Computed values

Ti2N2Se (P-3m1) by r²SCAN → density of electronic states g(E) within roughly 0.2 eV on either side of the Fermi level 0.122 states/eV per atom
TaZr3C2N2 (P-6m2), on the lattice of TaNb3C2N2 by GGA-PBEsol → density of electronic states g(E) within roughly 0.2 eV on either side of the Fermi level 0.341 states/eV per atom